Computed values

1. gaseous SnCl2(CO), name: carbonyldichlorotin: binary-encounter-Bethe (BEB) theory on G0W0 levels//ωB97X-D3(BJ) (remark: not checked against measurements) electron-impact ionisation rate coefficient for Maxwellian electrons at kT = 2 eV 4e-16 m³/s, electron-impact ionisation rate coefficient for Maxwellian electrons at kT = 3 eV 3.3e-15 m³/s, electron-impact ionisation rate coefficient for Maxwellian electrons at kT = 5 eV 2.1e-14 m³/s, electron-impact ionisation rate coefficient for Maxwellian electrons at kT = 10 eV 1.1e-13 m³/s
2. ordered Hf$_{0.5}$Zr$_{0.5}$O$_2$ (No. 7), N replacing O, before capture: O site, 2 Hf + 2 Zr at d̄ = 2.19 Å, after capturing an electron: O site, 2 Hf + 2 Zr at d̄ = 2.19 Å, M = 0 μB (q = +5), 1 μB (q = +4), metastable at q = +4: HISS (remark: it has rearranged away from the named sites; one charge is never the lowest (negative U); an unsure charge correction; a lower structure may be missing; such values missed their lab check) energy released on relaxing charge state +5 from the equilibrium geometry of charge state +4 to its own 1.48 eV, Huang–Rhys factor in charge state +5, starting from the geometry of charge state +4 62, effective phonon energy ħΩ in charge state +5, along the +5/+4 configuration coordinate 20 meV, energy released on relaxing charge state +4 from the equilibrium geometry of charge state +5 to its own 1.37 eV, Huang–Rhys factor in charge state +4, starting from the geometry of charge state +5 54, effective phonon energy ħΩ in charge state +4, along the +5/+4 configuration coordinate 21 meV
3. the aqueous cleavage of the Ga-O bond of [Ga(OH)3-OSi(OH)3]⁻ (a cluster model of a silicate of Ga) by HF with H3O⁺, 3 further explicit waters, etchant at 1 mol/L, its parts already together, a path on which the metal first binds the new group: PBE0-D3(BJ)/SMD//B3LYP-D4 (remark: this method missed its lab check; the metal has fewer neighbors than in many solids, so may react far more easily than its film; the metal may hold too few waters; ωB97M-V's barriers on metals are below measured ones; forms with a further bridge, which can be much lower, were left out) effective activation Gibbs energy at 25 °C (maximum rise above the lowest preceding minimum, reactants included) 24.6 kJ/mol, base-10 logarithm of the per-bond Eyring rate in s⁻¹ at 25 °C and a pre-associated etchant concentration of 1 mol L⁻¹ 8.5
4. (-111)-oriented monoclinic ZrO$_2$ after surface hydroxylation (4.5 × 10¹⁴ OH/cm² in bridging sites), C atom (bonded to 2 H and 2 C; one of 2 alike) of intact adsorbed butanal, θ = 0.75 nm⁻²: r2SCAN+rVV10 (remark: a bond of the surface opens) d(C–H) 1.09 Å, minimum bond distance r$_{min}$(C–C) 1.52 Å, longest C–C bond length 1.53 Å, Δz above the uppermost heavy atom of the adsorbate-free surface 2.6 Å
5. amorphous indium-gallium oxide (1:5 In:Ga), O atom (bonded to 3 Ga; 3.40 Å from the defect) at an O vacancy (charge 0; the missing O was bonded to 3 Ga; nearest metals Ga at 1.4 Å, Ga at 1.7 Å, Ga at 2.1 Å, Ga at 3.1 Å and Ga at 3.6 Å): HSE06 on r2SCAN geometries (remark: such values missed their lab check; a learned potential made the glass) ¹⁷O quadrupolar coupling constant C_Q 5.70 MHz
6. amorphous phase of In-Ga-Zn-O with 2:3:1 cation stoichiometry, In atom (bonded to 5 O; 3.21 Å from the defect) at an O vacancy holding two H (charge 0; as two H on metals; the missing O was bonded to 1 In and 2 Ga; nearest metals Ga at 2.0 Å, In at 2.1 Å, Ga at 2.5 Å, In at 3.0 Å and Ga at 3.4 Å): DFT (r2SCAN) (remark: not checked against measurements; a learned potential made the glass; with the core hole its sign may differ) initial-state In 1s binding energy relative to the average for indium in the defect-free film 0.20 eV, initial-state In 1s core-level binding energy shift relative to the same atom in the defect-free structure 0.01 eV
7. beta-Si3N4 (P63/m), C on Si's site next to Ti on Si's site, charge 0, atom: Ti with 4 N at 1.88 to 1.92 Å, part of the defect: HSE06 ΔSCF on r2SCAN geometries (remark: such values missed their lab check, which had only other elements) ΔE$_B$(Ti 2p) relative to Ti_Si (q = 0) 0.00 eV
8. the reaction Ir(CH2CHCH2)3* → Ir(CH2CHCH2)2(CH2CCH2)* + H* on Ir(111) precovered with 1.9 CH2CHCH2 per nm², 1.61 nm² cell: harmonic transition-state theory on r2SCAN+rVV10//rev-vdW-DF2 (remark: the same calculation in rev-vdW-DF2 missed its lab check on clean surfaces' barriers; any barrier to entering the layer is left out; may be too fast, as any rise to the separated fragments isn't counted) log10 of the probability of reaction per impinging gas molecule at 300 °C, provided the layer does not block it 0.0